Simulation summary

ωB97X-D3(BJ) predicts that the gas-phase insertion of Cu(acac) into NH3 to form CuH(acac)(NH2) (acac: acetylacetonate) (remark: a species has a lower, rearranged form; a species is a high-lying triplet, not what would really form) has a Hirshfeld charge on the Cu in the product of 0.48 e.